Calculated properties

formula  space group  system  method  result
GaAs  F-43m  interstitial H at the As core of the 30° Shockley partial, Burgers vector 1/6⟨112⟩, line along ⟨110⟩, glide plane (111), core structure: glide set, with its core atoms paired along the line, one defect per 16.0 Å of line  DFT-r2SCAN  H nearest-neighbour distance at the dislocation core (q = -1) 1.52 Å; q_Löwdin(H) at the dislocation core, defect charge q = -1 0.03 e; core-centre distance of the minimum-energy site, charge -1 1.1 Å; excess Voronoi cell volume in the defect-free core at its preferred segregation site (charge state -1) 3.0 %
Pd (palladium)  Fm-3m  1/2⟨110⟩ edge dislocation with an H interstitial, b = 1/2⟨110⟩, ξ ∥ ⟨112⟩, (111) glide plane, defect repeated periodically every 9.5 Å along the line  DFT-PBEsol  H nearest-neighbour distance in bulk 1.96 Å; Löwdin charge of H in the bulk -0.11 e
W (wolfram)  Im-3m  interstitial hydrogen at an edge dislocation with Burgers vector along ⟨100⟩, dislocation with b = ⟨100⟩ lying along ⟨011⟩ in the (011) slip plane, defect–image distance 8.9 Å along the line  DFT-PBEsol  dNN(H) at the dislocation core 1.97 Å; Loewdin partial charge of the hydrogen atom at the dislocation core -0.16 e; distance of the lowest-energy site from the dislocation core centre 1.8 Å; excess Voronoi volume of its most stable site in the clean dislocation core 14.2 %